Q: What does PBE0-D3(BJ) give for the gas-phase reaction SiCl3N(C(CH3)(NCH3))(CH3) → SiCl3N(C(CH3)(N))(CH3) + CH3 (remark: not checked against measurements)?
A: The Δ_rH(298 K) is 355.4 kJ/mol and the Δ_rS(298 K, 1 bar) is 169 J/(mol K).

Task: estimate the PBE0-D3(BJ)//ωB97X-D3(BJ) result for the gas-phase reaction Al(CH3CH(CH3)O)(CH3)2 + SiH(OSiH3)3 → Al(Si(OSiH3)3)(CH3)2 + CH3CH(CH3)OH (second reactant: a molecular model of a hydride; surface modeled: silica) (remark: not checked against measurements; the new group bends back onto the metal, which a surface may not allow).
Answer: Δ_rH(298 K) 137.0 kJ/mol

Q: What does r2SCAN-D4//PBE0-D3(BJ) give for the gas-phase reaction GaMe2Et → GaHMe2 + C2H4 (remark: not checked against measurements)?
A: The ΔH_rxn at 298 K is 116.2 kJ/mol.

Q: What does ωB97M-V//PBE0-D3(BJ) give for the gas-phase reaction Sn(dmamp)2 + HF → SnF(dmamp) + Hdmamp (dmamp: 1-dimethylamino-2-methyl-2-propoxo) (remark: not checked against measurements)?
A: The ΔH_rxn at 298 K is -19.1 kJ/mol, the Gibbs energy change on reaction at 298 K and 1 bar is -38 kJ/mol, the Gibbs energy change on reaction at 500 K and 1 bar is -53 kJ/mol and the Gibbs energy change on reaction at 700 K and 1 bar is -66 kJ/mol.

Task: estimate the r2SCAN-D4//PBE0-D3(BJ) result for the gas-phase reaction Ti(N(CH3)2)2Cl2 → Ti(CH3NCH2)Cl2 + HN(CH3)2 (remark: not checked against measurements).
Answer: Δ_rH(298 K) 225.7 kJ/mol

Task: estimate the ωB97M-V//ωB97X-D3(BJ) result for the metathesis reaction WOF4 + AlCl3 → WOClF3 + AlCl2F in the gas phase (remark: not checked against measurements).
Answer: Δ_rH(298 K) 3.8 kJ/mol, ΔG_rxn (100 °C, 1 bar) -3.6 kJ/mol, ΔG_rxn (200 °C, 1 bar) -5.6 kJ/mol, ΔG_rxn (300 °C, 1 bar) -7.6 kJ/mol and ΔG_rxn (400 °C, 1 bar) -9.6 kJ/mol

Q: What does PBE0-D3(BJ)//ωB97X-D3(BJ) give for the gas-phase reaction CoCp(CO)2 + Si(NH2)4 → Co(NHSi(NH2)3)(CO)2 + CpH (second reactant: a molecular model of an amino group; surface modeled: silicon nitride) (remark: not checked against measurements; the new group bends back onto the metal, which a surface may not allow; a ground state's spin is unsure)?
A: The Δ_rH(298 K) is 105.9 kJ/mol.

Task: estimate the ωB97M(2)//PBE0-D3(BJ) result for the gas-phase reaction GaMe2(OEt) → GaMe2(OH) + C2H4 (remark: not checked against measurements).
Answer: ΔH_rxn at 298 K 54.8 kJ/mol

Q: What does ωB97M-V//PBE0-D3(BJ) give for the gas-phase reaction Se(NMe2)2 + NH3 → Se(NH2)(NMe2) + HNMe2 (remark: not checked against measurements)?
A: The ΔH_rxn at 298 K is 14.9 kJ/mol, the Gibbs energy change on reaction at 298 K and 1 bar is 7 kJ/mol, the Gibbs energy change on reaction at 500 K and 1 bar is 0.0 kJ/mol and the Gibbs energy change on reaction at 700 K and 1 bar is -6 kJ/mol.

Task: estimate the CCSD(T)//PBE0-D3(BJ) result for the gas-phase reaction CH3CH(CH3)CH3 → CH3C(CH3)CH3 + H (remark: not checked against measurements).
Answer: Δ_rH(298 K) 405.4 kJ/mol

Task: estimate the ωB97M-V//ωB97X-D3(BJ) result for the homogeneous gas-phase silylation step MoOF4 + Si2H6 → MoO(SiH3)F3 + SiH3F (remark: not checked against measurements).
Answer: Δ_rH(298 K) -42.8 kJ/mol, ΔG_rxn (100 °C, 1 bar) -49.0 kJ/mol, ΔG_rxn (200 °C, 1 bar) -50.4 kJ/mol, ΔG_rxn (300 °C, 1 bar) -51.6 kJ/mol and ΔG_rxn (400 °C, 1 bar) -52.8 kJ/mol

Q: What does PW6B95-D3(BJ)//ωB97X-D3(BJ) give for the gas-phase abstraction Ir(MeCp)(cod) + CH3 → Ir(cyclo[C(CH2)CHCHCHCH])(cod) + CH4 (cod: 1,5-cyclooctadiene) (remark: the same calculation in ωB97M-V missed its lab check on transition metals' reaction enthalpies)?
A: The Δ_rH(298 K) is -63.5 kJ/mol.

Q: What does optB88-vdW//PBE0-D3(BJ) give for the gas-phase reaction HMe-amd → CH3NCCH2 + CH3NH2 (HMe-amd: N,N'-dimethylacetamidine) (remark: not checked against measurements)?
A: The Δ_rH(298 K) is 140.0 kJ/mol.

Q: What does PW6B95-D3(BJ)//ωB97X-D3(BJ) give for the metathesis reaction ReCl5 + Si2H6 → ReHCl4 + SiH3SiH2Cl in the gas phase (remark: not checked against measurements; strong spin-orbit coupling is left out)?
A: The Δ_rH(298 K) is -20.2 kJ/mol.

Q: What does optB88-vdW//PBE0-D3(BJ) give for the gas-phase reaction cyclo[C(CH3)CH2CH2CH2CH2CH] → cyclo[C(CH3)CCHCH2CH2CH2] + H2 (remark: not checked against measurements)?
A: The Δ_rH(298 K) is 260.7 kJ/mol.

Task: estimate the optB88-vdW//PBE0-D3(BJ) result for the gas-phase reaction Al(MeCp)I2 → AlI2 + MeCp (remark: not checked against measurements).
Answer: Δ_rH(298 K) 277.0 kJ/mol

Task: estimate the CCSD(T)//PBE0-D3(BJ) result for the gas-phase reaction BH2(OEt) → BH3 + MeCHO (remark: not checked against measurements).
Answer: ΔH_rxn at 298 K 216.3 kJ/mol

Q: What does PBE0-D3(BJ) give for the gas-phase reaction ZnH(OEt) → Zn + EtOH (remark: not checked against measurements)?
A: The ΔH_rxn at 298 K is 22.7 kJ/mol and the entropy change of the reaction at 298 K and 1 bar is 101 J/(mol K).

Q: What does PBE0-D3(BJ) give for the gas-phase reaction Rh(hfac)3 + NH3 → Rh(NH2)(hfac)2 + Hhfac (hfac: hexafluoroacetylacetonato) (remark: not checked against measurements)?
A: The ΔH_rxn at 298 K is 145.4 kJ/mol and the entropy change of the reaction at 298 K and 1 bar is 77 J/(mol K).

Q: What does r2SCAN-D4//ωB97X-D3(BJ) give for the gas-phase reaction Ru(EtCp)2 + Si(OH)(NH2)3 → Ru(OSi(NH2)3)(EtCp) + EtCpH (second reactant: a molecular model of a silanol on nitride; surface modeled: silicon nitride; EtCpH: 1-ethylcyclopentadiene) (remark: not checked against measurements; the new group bends back onto the metal, which a surface may not allow)?
A: The Δ_rH(298 K) is 188.6 kJ/mol.

Q: What does CCSD(T)//PBE0-D3(BJ) give for the gas-phase reaction Sn(iPr)Cl3 → SnHCl3 + propene (remark: not checked against measurements)?
A: The ΔH_rxn at 298 K is 124.9 kJ/mol.

Task: estimate the optB88-vdW//PBE0-D3(BJ) result for the gas-phase reaction Cu(hfac)2 → Cu(hfac)(CF3) + CF3C(O)CHCO (hfac: hexafluoroacetylacetonate) (remark: not checked against measurements).
Answer: Δ_rH(298 K) 204.4 kJ/mol

Q: What does PW6B95-D3(BJ)//ωB97X-D3(BJ) give for the gas-phase reaction Ru(chd)(CO)2 + Si(OOH)(OSiH3)3 → RuH(OOSi(OSiH3)3)(chd)(CO)2 (second reactant: a molecular model of a hydroperoxide; surface modeled: silica; chd: 1,3-cyclohexadiene) (remark: not checked against measurements; a species has a lower, rearranged form)?
A: The Δ_rH(298 K) is -36.9 kJ/mol.

Task: estimate the PBE0-D3(BJ)//ωB97X-D3(BJ) result for the gas-phase oxidative addition Ir(MeCp) + H2 → IrH2(MeCp) (remark: the same calculation in ωB97M-V missed its lab check on transition metals' reaction enthalpies; strong spin-orbit coupling is left out).
Answer: Δ_rH(298 K) -264.2 kJ/mol

Task: estimate the PW6B95-D3(BJ)//ωB97X-D3(BJ) result for the homogeneous gas-phase silylation step GaF3 + SiH4 → Ga(SiH3)F2 + HF (remark: not checked against measurements).
Answer: Δ_rH(298 K) 26.6 kJ/mol

Task: estimate the ωB97M(2)//PBE0-D3(BJ) result for the gas-phase reaction WI6 + NH3 → WI5(NH2) + HI (remark: not checked against measurements).
Answer: ΔH_rxn at 298 K 3.3 kJ/mol

Q: What does PW6B95-D3(BJ)//ωB97X-D3(BJ) give for the gas-phase protolysis NbBr5 + CH3OH → Nb(CH3O)Br4 + HBr (remark: the same calculation in ωB97M-V missed its lab check on transition metals' reaction enthalpies)?
A: The Δ_rH(298 K) is -33.4 kJ/mol.

Task: estimate the CCSD(T)//ωB97X-D3(BJ) result for the gas-phase reaction RuO4 + Si(OH)(NH2)3 → RuO3(OSi(NH2)3)(OH) (second reactant: a molecular model of a silanol on nitride; surface modeled: silicon nitride) (remark: not checked against measurements; a species has a lower, rearranged form).
Answer: Δ_rH(298 K) 86.4 kJ/mol

Q: What does r2SCAN-D4//PBE0-D3(BJ) give for the gas-phase reaction Sn(NHMe)4 → SnH(NHMe)3 + HN=CH2 (remark: not checked against measurements)?
A: The ΔH_rxn at 298 K is 115.1 kJ/mol.

Q: What does CCSD(T)//ωB97X-D3(BJ) give for the gas-phase silylation SiH2Cl2 + Si2Cl6 → SiH2ClSiCl3 + SiCl4 (remark: not checked against measurements)?
A: The Δ_rH(298 K) is 6.4 kJ/mol.

Task: estimate the RPBE//PBE0-D3(BJ) result for the gas-phase reaction AlH2(Me-amd) → AlH2(CH3NC(CH3)NCH2) + H (Me-amd: N,N'-dimethylacetamidinate) (remark: not checked against measurements).
Answer: Δ_rH(298 K) 331.9 kJ/mol

Task: estimate the RPBE//PBE0-D3(BJ) result for the gas-phase reaction MoOCl4 → MoCl4 + O (remark: not checked against measurements).
Answer: Δ_rH(298 K) 494.9 kJ/mol